Calculated properties

According to PBE0, Lu on Hf's site next to Sr on Hf's site in monoclinic HfO2 [P21/c] (remark: the host may rearrange around Lu_Hf–Sr_Hf(-1)) has a (3-/-) level relative to the valence band maximum of 2.06 eV.